{"formula": "Cs2GeCl2F2", "sg": "Fmm2, no. 42", "case": "(120) face", "xc": "r2SCAN+rVV10", "surface energy [J/m2]": 0.23}
{"formula": "Pb3Ta4O13 (lead tantalum oxide)", "sg": "R3m, no. 160", "case": "(11-20) face", "xc": "r²SCAN", "surface energy [J/m2]": 1.11}
{"formula": "GdNbO3 (gadolinium niobium oxide)", "sg": "Pca21, no. 29", "case": "(101) face", "xc": "r²SCAN", "remark": "may be polar", "surface energy [J/m2]": 1.72}
{"formula": "C49 TiSi2", "sg": "Cmcm", "case": "(111) surface", "xc": "r2SCAN+rVV10", "surface energy [J/m2]": 1.92}
{"formula": "K2Pt3SnS6", "sg": "R-3m", "case": "(0001) surface", "xc": "r2SCAN+rVV10", "surface energy [J/m2]": 0.25}
{"formula": "ordered Cs2Te1.5S1.5", "sg": "P1, no. 1", "case": "(101) face", "xc": "r2SCAN+rVV10", "surface energy [J/m2]": 0.26}
{"formula": "VTaCu4Li2S8", "sg": "P-42m, no. 111", "case": "(100) face", "xc": "r²SCAN", "surface energy [J/m2]": 0.48}
{"formula": "LiThSb2", "sg": "Pbcm", "case": "(010) surface", "xc": "r2SCAN+rVV10", "surface energy [J/m2]": 0.88}
{"formula": "Rb4Pd2PoSe2S", "sg": "Pmma", "case": "(001) surface", "xc": "r2SCAN+rVV10", "surface energy [J/m2]": 0.43}
{"formula": "body-centered tetragonal NbO2", "sg": "I41/a, no. 88", "case": "(101) face", "xc": "r2SCAN+rVV10", "remark": "perhaps lowered by a distortion", "surface energy [J/m2]": 1.52}
{"formula": "BiCoSe (bismuth cobalt selenide)", "sg": "P213, no. 198", "case": "(100) face, non-spin-polarized", "xc": "r2SCAN+rVV10", "surface energy [J/m2]": 1.00}
{"formula": "Y3Pt3InSb2", "sg": "Imm2", "case": "(031) surface", "xc": "r²SCAN", "surface energy [J/m2]": 1.23}